Simulation summary

Formula; Case; Theory; Remark; Result
gas-phase reaction BH2N(C(CH3)(NCH3))(CH3) → BHN(C(CH3)(NCH3))(CH3) + H; -; CCSD(T)//PBE0-D3(BJ); not checked against measurements; reaction enthalpy at 298 K 358.5 kJ/mol
SiO2 on Si0.75Ge0.25(001) strained to Si; "Si atom (bonded to 4 O at 1.59 to 1.73 Å; 2.4 Å from the defect's centre; 1.5 Å into the amorphous SiO2 from the interface) at interstitial H (charge +1; 1.4 Å into the amorphous SiO2 from the interface) in a stack"; r²SCAN ΔSCF on HSE06 geometries; "atoms' shifts narrowly missed their lab check; one small model of the interface; the alloy is an ordered stand-in; the frozen core made Si's shifts 12% too large in test molecules"; core-level Si 2p binding-energy shift (relative to the same atom without the defect) 1.29 eV
reaction N(CH3)2* + NH3* → HN(CH3)2* + NH2* on Mo/N-terminated β-Mo2N(001); -; optB88-vdW//rev-vdW-DF2; "not checked against measurements; the program warned about an electronic state"; reaction energy (each species adsorbed separately) -0.20 eV
beta-Si₃N₄ (0001) with 6.0 OH and 6.0 NH groups per nm²; "reaction O-H* + Ru(EtCp)2 → O-Ru(EtCp)* + EtCpH (Ru(EtCp)2 = bis(ethylcyclopentadienyl)ruthenium) at a full inhibitor layer of bis(dimethylamino)dimethylsilane (bound by SiMe2(NMe2)2 + H* → SiC4H12N* + C2H7N; 2.0 per nm²), less one molecule per cell,, 1.50 nm² cell"; rev-vdW-DF2//r²SCAN+rVV10; "not checked against measurements; the slab has a lower form"; "reaction energy (from the separated reactants to the adsorbed products) 0.33 eV; reaction energy (from the separated reactants to the separated products) 1.76 eV"
the aqueous cleavage of the Si-O bond of SiF3-OSi(NH2)3 (a cluster model of silicon oxynitride) by HF with H3O⁺; 3 further explicit waters, etchant at 1 mol/L, its parts already together, associative path; ωB97M-V/SMD//B3LYP-D4; this method missed its lab check; "Gibbs energy of the reactant complex relative to the separated reactants (25 °C) -21.8 kJ/mol; Gibbs energy of the first transition state relative to the separated reactants (Si-F forms and H transfer, 25 °C) -15.6 kJ/mol; Gibbs energy of the first intermediate relative to the separated reactants (adduct, 25 °C) -64.7 kJ/mol; Gibbs energy of the second transition state relative to the separated reactants (Si-O forms, 25 °C) -41.6 kJ/mol; Gibbs energy of the second intermediate relative to the separated reactants (adduct, 25 °C) -75.4 kJ/mol; Gibbs energy of the third intermediate relative to the separated reactants (adduct, 25 °C) -43.6 kJ/mol"
gas-phase reaction Ru(EtCp)(dmpd) + Si(OH)4 → Ru(OSi(OH)3)(dmpd) + EtCpH; "second reactant: a molecular model of a silanol, in a model with no Si-H; surface modeled: silica; EtCpH: 1-ethylcyclopentadiene, dmpd: 2,4-dimethylpentadienyl"; ωB97X-D3(BJ); -; "activation entropy at 298 K and 1 bar (from separated reactants, singlet path) -182.9 J/(mol K); zero-point contribution to the activation enthalpy (from separated reactants, singlet path) -9.7 kJ/mol"
F interstitial at the asymmetric Σ75 (3 -4 0)/(2 -11 10) grain boundary in bcc Mo (52.2°); site ranked 41 of 129 from the most stable by a learned potential, 0.67 solute atoms per nm²; DFT (PBEsol); "not checked against measurements; it moved off that site as it relaxed"; segregation energy from its most stable site in bulk Mo (negative if bound) -2.29 eV
pair of neutral Li and Hf atoms in vacuum; lowest electronic state found, relative to the separate atoms; scalar-relativistic CCSD(T); "not checked against measurements; lacks spin-orbit coupling, which matters here"; "interaction energy (0.7 Å apart) 121.3 eV; interaction energy (0.8 Å apart) 76.59 eV; interaction energy (0.9 Å apart) 49.04 eV; interaction energy (1 Å apart) 31.65 eV; interaction energy (1.1 Å apart) 20.55 eV; interaction energy (1.2 Å apart) 13.51 eV"